First-principles data

Task: estimate the DFT (PBEsol) result for Li6PO5I (F-43m).
Answer: ε(0) 7.9

Q: What does DFT (r2SCAN) give for Ta3NbCo4Si4 (P-43m)?
A: The ε(0) is 28.4.

Q: What does DFT (r2SCAN) give for monoclinic AlLa2LuO6 (P21/c)?
A: The ε(0) is 25.6.

Q: What does DFT (PBEsol) give for trigonal Be2HgS4Zn (P3m1) (remark: doubtful)?
A: The ε(0) is 10.5.

Q: What does DFT (PBEsol) give for bixbyite Ga2O3 (external pressure of 4.5 GPa)?
A: The ε(0) is 12.3.
In the lab, Ga2O3 (C2/m) at ambient pressure shows a static permittivity of 10 (approximate).

Q: What does DFT (r2SCAN) give for rhombohedral BeK3P2Rb (R3m)?
A: The ε(0) is 7.9.

Q: What does DFT (r2SCAN) give for monoclinic BiLuO6Ra2 (C2/m) (lattice fixed to that of Ra2LaBiO6) (remark: doubtful)?
A: The ε(0) is 40.4.

Task: estimate the DFT (r2SCAN) result for Sr4CaS5 (I4/mmm).
Answer: ε(0) 11.3

Task: estimate the DFT (PBEsol) result for Ca2Nb2O7 (Cmc21).
Answer: ε(0) 37.2
Experimentally, Ca2Nb2O7 (P21) has a static permittivity of 45 (298 K, approximate, at 50 MHz).

Task: estimate the DFT (r2SCAN) result for rhombohedral ordered Cd0.75Zn0.25Se (R3m) (remark: doubtful).
Answer: ε(0) 10.2

Q: What does DFT (PBEsol) give for hexagonal C2HfSi (P63mc) (remark: doubtful)?
A: The ε(0) is 18.8.

Task: estimate the DFT (r2SCAN) result for orthorhombic Na2PtS2 (Cmc21).
Answer: ε(0) 10.5

Task: estimate the DFT (PBEsol) result for tetragonal AsCdNaO4 (I-4) (lattice fixed to that of NaZnAsO4).
Answer: ε(0) 7.5

Task: estimate the DFT (r2SCAN) result for orthorhombic BeBr3Rb (Cmc21).
Answer: ε(0) 5.8

Q: What does r²SCAN+D3(BJ) give for LiZnH3 (R-3c)?
A: The ε(0) is 12.8.

Q: What does DFT (PBEsol) give for La2Y2O4TeSe (Amm2) (+2% biaxial strain in the (001) plane)?
A: The ε(0) is 35.4.